DFT results

ZrN (zirconium nitride) (Fm-3m), Ag diffusing by the vacancy mechanism, substituting for N, as a complex with a vacant N site by optB86b-vdW on r2SCAN geometries (remark: not checked against measurements; activation energies built on it missed their lab check) -> migration barrier in all three dimensions 3.29 eV, highest saddle-point energy for solute jumps, relative to the most stable solute–vacancy pair 2.57 eV
Al self-interstitial diffusion along the Σ3 (112)[1-10] symmetric tilt GB in CsCl-type NiAl by r²SCAN (remark: not checked against measurements) -> ΔE<sub>m</sub> ([1-10]) 0.99 eV
zinc-blende indium phosphide, Si–vacancy pair moving on the In sublattice, path: the lowest for long-range travel, charge -2 by HSE06 -> migration barrier 3.09 eV
rutile germanium dioxide, migration of the As interstitial, path: the lowest for long-range travel along one line, charge +3 by PBEsol (remark: not checked against measurements) -> migration barrier 1.41 eV
W (Im-3m), Ag migration by the vacancy mechanism, on W's site, paired with a vacancy of W by optB86b-vdW on r2SCAN geometries (remark: not checked against measurements) -> migration barrier in all three dimensions 1.76 eV, highest saddle-point energy for solute jumps, relative to the most stable solute–vacancy pair 0.56 eV, E<sub>b</sub>(solute–vacancy), with E<sub>b</sub> > 0 for attraction 0.56 eV
RuSi (Pm-3m), interstitial Si by RPBE (remark: the same calculation in r2SCAN missed its lab check on diffusion in compounds; a lower path may exist) -> migration barrier 0.26 eV, activation enthalpy of diffusion, ΔH<sub>f</sub> + ΔH<sub>m</sub>, at stoichiometry and 300 °C 5.94 eV
Ta<sub>2</sub>C (tantalum hemicarbide) (P-3m1), Mo diffusing by the vacancy mechanism, substituting for Ta, as a complex with a vacant Ta site by PBEsol on r2SCAN geometries (remark: not checked against measurements; activation energies built on it missed their lab check) -> activation energy for migration within the (001) plane 3.35 eV, upper limit on the migration energy for diffusion in all three dimensions 5.82 eV, highest saddle-point energy for solute jumps, relative to the most stable solute–vacancy pair 3.35 eV
c-boron nitride, Si–vacancy pair moving on the B sublattice, path: the lowest for long-range travel, charge -2 by HSE06 (remark: not checked against measurements) -> migration barrier 3.88 eV, migration volume (positive if pressure raises the barrier) 0.7 Å^3, dE_m/dε for in-plane biaxial strain, (001) plane (ε > 0 in tension, min. over orientations) -124 meV/%, maximum ∂E<sub>m</sub>/∂ε<sub>biax</sub> over orientations, (001) plane, tensile strain positive 149 meV/%, minimum strain derivative of the migration barrier over orientations, uniaxial stress along [110] (tensile strain positive) -67 meV/%, max. dE_m/dε over orientations (uniaxial stress ∥ [110], tensile ε > 0) 77 meV/%
Al<sub>3</sub>Pt<sub>2</sub> (P-3m1), vacant Al site (Va<sub>Al</sub>) by r²SCAN (remark: this method missed its lab check on diffusion in compounds) -> E<sub>m</sub> in the basal plane 1.25 eV, basal-plane diffusion activation energy Q, E<sub>f</sub> + E<sub>m</sub>, stoichiometric composition at 300 °C 2.97 eV, diffusion barrier within the basal plane with the lowest metastable state along the pathway as the energy zero 0.80 eV, migration energy along the c axis 1.30 eV, Q∥c (formation plus migration), stoichiometric crystal at 300 °C 3.02 eV
Al monovacancy on the Al termination of D022-type Al<sub>3</sub>Hf(112), lowest-energy surface reconstruction found within the (1×1) cell by r²SCAN (remark: this method missed its lab check on pure metals' adatoms; its lowest form is Hf vacancy plus Hf on Al's site) -> migration energy E<sub>m</sub> for motion along [11-1] 1.94 eV, effective diffusion barrier along [11-1], formation energy plus migration barrier, stoichiometric crystal at 300 °C 2.99 eV, energy barrier for migration parallel to [11-1] from the lowest metastable minimum on the path 1.61 eV, E<sub>m⊥</sub>, migration barrier perpendicular to the [11-1] direction 0.85 eV, activation energy Q for diffusion transverse to [11-1], formation plus migration, at exact stoichiometry and 300 °C 1.90 eV, E<sub>m</sub> across [11-1] (from the lowest metastable state on the path) 0.52 eV
theta-alumina (C2/m), Ge–vacancy pair moving on the Al sublattice, path: the lowest for long-range travel along one line, charge -2 by PBEsol (remark: not checked against measurements) -> migration barrier 2.86 eV, migration volume (positive if pressure raises the barrier) -2.8 Å^3, rate of change of the diffusion barrier with equibiaxial tensile strain in the (001) plane 4 meV/%, strain derivative of the migration barrier for uniaxial stress along [100] (tensile strain positive) 86 meV/%
N<sub>2</sub>TaTi (I4<sub>1</sub>/amd), migration of the Ni interstitial, ordered phase of the alloy by optB86b-vdW on r2SCAN geometries (remark: not checked against measurements) -> migration barrier E<sub>m</sub> (∥ [100]) 0.78 eV, migration barrier in all three dimensions 0.86 eV, E<sub>sol</sub> of Ni at the highest saddle point (μ_Ni = E<sub>bulk</sub>) 6.57 eV
ferroelectric orthorhombic hafnium oxide, migration of the In interstitial, path: the lowest for long-range travel along one line, charge +1 by r²SCAN (remark: not checked against measurements) -> migration barrier 1.36 eV
TiN (titanium nitride) (Fm-3m), migration of the Zn interstitial by RPBE on r2SCAN geometries (remark: not checked against measurements) -> migration barrier in all three dimensions 1.18 eV, E<sub>sol</sub> of Zn at the highest saddle point (μ_Zn = E<sub>bulk</sub>) 10.12 eV
V_Ti at the Si/Ti-terminated C49 TiSi<sub>2</sub>(001) surface, unreconstructed surface by RPBE (remark: the same calculation in r2SCAN missed its lab check on pure metals' adatoms; a lower path may exist; a lower form of the defect may exist; uses lower magnetic states in which it wasn't relaxed; this ideal face wouldn't be stable in equilibrium) -> migration energy E<sub>m</sub> for motion along [100] 2.22 eV
Rh (Fm-3m), Al migration by the vacancy mechanism, on Rh's site, paired with a vacancy of Rh by r²SCAN (remark: not checked against measurements) -> migration barrier in all three dimensions 1.63 eV, highest saddle-point energy for solute jumps, relative to the most stable solute–vacancy pair 0.75 eV, E<sub>b</sub>(solute–vacancy), with E<sub>b</sub> > 0 for attraction -0.01 eV
Al<sub>3</sub>Os<sub>2</sub> (I4/mmm), Os self-interstitial (Os<sub>i</sub>) by RPBE (remark: the same calculation in r2SCAN missed its lab check on diffusion in compounds; its lowest form is Os on Al's site plus Al interstitial; a lower path may exist; uses lower magnetic states in which it wasn't relaxed) -> E<sub>m</sub> in the basal plane 0.49 eV, basal-plane diffusion activation energy Q, E<sub>f</sub> + E<sub>m</sub>, stoichiometric composition at 300 °C 6.50 eV, diffusion barrier within the basal plane with the lowest metastable state along the pathway as the energy zero 0.27 eV, saddle-point energy relative to the unreconstructed defect, in the basal plane 0.16 eV, migration energy along the c axis 1.03 eV, Q∥c (formation plus migration), stoichiometric crystal at 300 °C 7.04 eV
ordered Hf<sub>0.5</sub>Zr<sub>0.5</sub>O<sub>2</sub> (Pc), migration of the N interstitial, an ordered alloy, path: the lowest for long-range travel along one line, charge +3 by r²SCAN (remark: not checked against measurements) -> migration barrier 0.94 eV
cubic aluminum arsenide, migration of the O interstitial, path: the lowest for long-range travel, charge 0 by r²SCAN (remark: not checked against measurements) -> migration barrier 1.37 eV
N<sub>3</sub>Nb<sub>4</sub> (I4/mmm), migration of the Ru interstitial by HSE06 on r2SCAN geometries (remark: not checked against measurements; a hybrid on so coarse a k-mesh is unreliable in a metal) -> migration barrier in all three dimensions 2.75 eV
Ni<sub>2</sub>Si (dinickel silicide) (Pnma), Si_Ni-V_Ni pair by RPBE (remark: the same calculation in r2SCAN missed its lab check on diffusion in compounds) -> a-axis diffusion barrier 1.25 eV, E<sub>a</sub> for diffusion ∥ a, including the formation energy, stoichiometric material at 300 °C 4.05 eV, migration barrier along the a axis relative to the lowest metastable state on the path 1.12 eV, b-axis migration barrier 1.11 eV, Q<sub>b</sub> (formation plus migration), stoichiometric composition at 300 °C 3.91 eV, activation energy for b-axis migration, measured from the lowest-lying metastable configuration on the path 0.79 eV
fluorite-type cobalt disilicide (Fm-3m), migration of the O interstitial, path: the lowest for long-range travel by RPBE (remark: not checked against measurements) -> migration barrier 0.89 eV, migration volume (positive if pressure raises the barrier) 0.1 Å^3, dE_m/dε for in-plane biaxial strain, (001) plane (ε > 0 in tension, min. over orientations) -15 meV/%, maximum ∂E<sub>m</sub>/∂ε<sub>biax</sub> over orientations, (001) plane, tensile strain positive 28 meV/%, minimum strain derivative of the migration barrier over orientations, uniaxial stress along [100] (tensile strain positive) -18 meV/%, max. dE_m/dε over orientations (uniaxial stress ∥ [100], tensile ε > 0) 8 meV/%
Hf<sub>2</sub>Si (dihafnium silicide) (I4/mcm), Si_Hf-V_Hf pair by PBEsol (remark: the same calculation in r2SCAN missed its lab check on diffusion in compounds; a lower path may exist) -> E<sub>m</sub> in the basal plane 2.55 eV, basal-plane diffusion activation energy Q, E<sub>f</sub> + E<sub>m</sub>, stoichiometric composition at 300 °C 8.44 eV
TaC (tantalum carbide) (Fm-3m), Ti diffusing by the vacancy mechanism, substituting for Ta, as a complex with a vacant Ta site by HSE06 on r2SCAN geometries (remark: not checked against measurements; a hybrid on so coarse a k-mesh is unreliable in a metal; activation energies built on it missed their lab check) -> migration barrier in all three dimensions 5.56 eV
Si surface vacancy on MnP-structured RhSi(101) with mixed Rh–Si termination, lowest-energy surface reconstruction found within the (1×1) cell by PBEsol (remark: the same calculation in r2SCAN missed its lab check on pure metals' adatoms) -> migration energy E<sub>m</sub> for motion along [010] 0.56 eV, effective diffusion barrier along [010], formation energy plus migration barrier, stoichiometric crystal at 300 °C 1.54 eV
HfN (Fm-3m), Zn migration by the interstitial mechanism by r²SCAN (remark: not checked against measurements) -> migration barrier in all three dimensions 2.88 eV, E<sub>sol</sub> of Zn at the highest saddle point (μ_Zn = E<sub>bulk</sub>) 11.05 eV, true interstitial energy above the ground-state configuration on a host lattice site 1.86 eV, E<sub>m</sub> for the direct interstitial mechanism, solute never residing on a host site 1.02 eV
W<sub>2</sub>C (ditungsten carbide) (P-31m), migration of the Ru interstitial by optB86b-vdW on r2SCAN geometries (remark: not checked against measurements) -> activation energy for migration within the (001) plane 0.79 eV, migration barrier in all three dimensions 1.92 eV, E<sub>sol</sub> of Ru at the highest saddle point (μ_Ru = E<sub>bulk</sub>) 5.62 eV
Al<sub>3</sub>Ni (Pnma), vacant Al site (Va<sub>Al</sub>) by RPBE (remark: the same calculation in r2SCAN missed its lab check on diffusion in compounds) -> a-axis diffusion barrier 0.52 eV, E<sub>a</sub> for diffusion ∥ a, including the formation energy, stoichiometric material at 300 °C 1.88 eV, b-axis migration barrier 0.51 eV, Q<sub>b</sub> (formation plus migration), stoichiometric composition at 300 °C 1.86 eV, migration energy along the c axis 0.36 eV, Q∥c (formation plus migration), stoichiometric crystal at 300 °C 1.71 eV
diffusion of the Si self-interstitial along the (103)[010] symmetric tilt grain boundary in C11b MoSi2 by r²SCAN (remark: not checked against measurements) -> ΔE<sub>m</sub> ([010]) 0.47 eV, ΔE<sub>m</sub> ([-301]) 1.94 eV, migration barrier along the easiest direction, referenced to bulk 0.05 eV, migration barrier in the easiest direction minus the bulk's, plus the segregation energy -0.74 eV
CuAu-type In<sub>0.5</sub>Ga<sub>0.5</sub>As, migration of the Zr interstitial, an ordered alloy, path: the lowest for long-range travel within one plane, charge +2 by r²SCAN (remark: not checked against measurements) -> migration barrier 1.08 eV, migration volume (positive if pressure raises the barrier) -7.9 Å^3, rate of change of the diffusion barrier with equibiaxial tensile strain in the (001) plane 51 meV/%, lower limit over orientations of the change in hopping barrier per unit tensile strain, uniaxially stressed along [100] of the tetragonal cell 18 meV/%, maximum strain derivative of the migration barrier over orientations, for tensile strain under uniaxial stress along [100] of the tetragonal cell 32 meV/%
Nb (niobium) (Im-3m), migration of the Co interstitial by PBEsol on r2SCAN geometries (remark: not checked against measurements; activation energies built on it missed their lab check) -> migration barrier in all three dimensions 0.05 eV
VSi<sub>2</sub> (vanadium disilicide) (P6<sub>2</sub>22), vacant Si site (Va<sub>Si</sub>) by r²SCAN (remark: this method missed its lab check on diffusion in compounds) -> E<sub>m</sub> in the basal plane 0.62 eV, basal-plane diffusion activation energy Q, E<sub>f</sub> + E<sub>m</sub>, stoichiometric composition at 300 °C 2.78 eV, migration energy along the c axis 0.81 eV, Q∥c (formation plus migration), stoichiometric crystal at 300 °C 2.97 eV